First-principles data

1. NbS6SbSr (#149), uniaxially strained by +3% along [0001]: optB86b-vdW ΔE vs. the undeformed cell 1.990 meV per atom, uniaxial stress (tension positive) 0.938 GPa
2. AgAl2Cu4Ni (#160), uniaxially strained by +0.8% along [11-20]: PET-OMat-S (machine-learned potential) ΔE vs. the undeformed cell 0.142 meV per atom, uniaxial stress (tension positive) 0.466 GPa
3. AlGaIn4N6 (#8), uniaxially strained by -3.6% along [100]: PET-MAD-S 1.6 (machine-learned potential) ΔE vs. the undeformed cell 11.52 meV per atom, uniaxial stress (tension positive) -7.143 GPa
4. wurtzite CdSe (P63mc), +0.5% uniaxial strain along [0001]: PET-OMat-S+D3(BJ) (machine-learned potential) ΔE vs. the undeformed cell 0.132 meV per atom, uniaxial stress (tension positive) 0.293 GPa
5. AlCuPt2 (#123), uniaxially strained by +1.5% along [110]: EAM (force field) (remark: doubtful: it relaxed to a cell whose proportions differ from the given one's by over 8%) ΔE vs. the undeformed cell 1.684 meV per atom, uniaxial stress (tension positive) 2.538 GPa
6. ScInGa2O6 (R3), -0.75% biaxial strain in the (0001) plane: PET-MAD-S 1.6 (machine-learned potential) ΔE vs. the undeformed cell 1.657 meV per atom, average in-plane normal stress (+ tensile, − compressive) -3.226 GPa
7. AlCdS7Y3 (#173), (0001) in-plane biaxial strain of +1.5%: PBE (remark: doubtful: it includes the strain energy of another functional's geometry) ΔE vs. the undeformed cell -3.149 meV per atom
8. ordered Hf0.125Ti0.875Si (#6), uniaxial ε_[100] = -2.4%, ε⊥ = 0: PET-MAD-S 1.6 (machine-learned potential) ΔE vs. the undeformed cell 8.412 meV per atom, uniaxial stress (tension positive) -7.580 GPa
9. La2O6PbSn (#148), (0001) in-plane biaxial strain of +1%: MACE-MPA-0+D3(BJ) (machine-learned potential) ΔE vs. the undeformed cell 2.491 meV per atom, average in-plane normal stress (+ tensile, − compressive) 2.435 GPa
10. zinc-blende TeZn, (001) in-plane biaxial strain of +0.75%: PBE ΔE vs. the undeformed cell 0.335 meV per atom, average in-plane normal stress (+ tensile, − compressive) 0.459 GPa
11. AlSc4N5 (R-3m), +1% biaxial strain in the (0001) plane: PET-OMat-S (machine-learned potential) ΔE vs. the undeformed cell 3.185 meV per atom, average in-plane normal stress (+ tensile, − compressive) 4.617 GPa
12. ordered Ta0.5Nb0.5P (#44), uniaxially strained by +1.5% along [010]: LDA ΔE vs. the undeformed cell 2.790 meV per atom, uniaxial stress (tension positive) 3.800 GPa